Simulation summary

## B2NaO6Ta in R-3
HSE06 results
magnetic moment: 0.0 μB per atom